Simulation summary

Calculations on the (110) surface of CsCl-type LaZn with r2SCAN meta-GGA yield a work function of 2.90 eV.
Calculations on Li$_7$N$_2$Cl (C2/c) with r2SCAN meta-GGA yield a calculated E$_g$ of 1.67 eV.
Calculations on KNaPdF4 (Pmmm) with GW (G₀W₀@HSE06) yield a calculated E$_g$ of 5.48 eV.
With HSE06 hybrid DFT, we obtain for rhombohedral HgTiO$_3$ (R3c) a calculated E$_g$ of 2.79 eV.
Calculations on ThHfIr$_2$ (P2$_1$/m) with r2SCAN meta-GGA yield a cell volume per atom of 20.6 A^3/atom.
With r2SCAN meta-GGA, we obtain for Nb$_7$C$_8$ (Fm$\bar{3}$m) a heat of formation of -0.33 eV atom⁻¹.
Calculations on BaSr$_2$F$_6$ (P$\bar{6}$2m) with PBE0 yield a cell volume per atom of 16.0 A^3/atom.
Calculations on NiPdF$_4$ (P$\bar{4}$2$_1$m) with r2SCAN meta-GGA yield a total magnetic moment per atom of 0.00 μB/atom.
With HSE06 hybrid DFT, we obtain for AlCrN$_2$ (R$\bar{3}$m) a calculated E$_g$ of 3.53 eV.
With r2SCAN meta-GGA, we obtain for Sr$_8$LaRh (R$\bar{3}$m) a cell volume per atom of 51.8 A^3/atom.
Calculations on BaSr(ClO4)Cl3 (Pmn21) with HSE06 hybrid DFT yield a calculated E$_g$ of 6.80 eV.
Calculations on AgAlSi$_2$S$_6$ (P$\bar{4}$n2) with DFT (PBE) yield a heat of formation of -0.68 eV atom⁻¹.